RPBE predicts that MnBe in Pm-3m, No. 221 (compare: mixture) has a volume in RPBE of 10.26 Å³ per atom, a formation energy in RPBE of -0.122 eV per atom and a largest moment on an atom in RPBE of 2.46 μB.